{"formula": "O vacancy near the interface of SiO2 on the polar faces of 4H-SiC", "case": "d = 3.1 Å into a-SiO2 from interface 1, 4H-SiC(0001) Si face / a-SiO2", "xc": "r2SCAN", "remark": "one site in one model; shallow levels aren't counted", "favoured charge state with the Fermi energy at the 4H-SiC VBM [e]": 2, "equilibrium defect charge with EF aligned to the bottom of the conduction band of 4H-SiC [e]": 0.00}